Simulation summary

* regular near-interface Si–Si bond in SiO2/Si0.5Ge0.5(001) (Si0.5Ge0.5 pseudomorphic to Si), 1.6 Å into the Si0.5Ge0.5 from interface 1, total charge +1, reaction: Si-H-Si → Si-Si + H on a nearby anion: r2SCAN + transition-state theory with a kT/h prefactor (remark: one path at one site in one model; not checked against measurements) log10 of the zero-point-corrected forward rate per second (at 125 °C) -4.2, log10 of the zero-point-corrected forward rate per second (at 400 °C) 3.0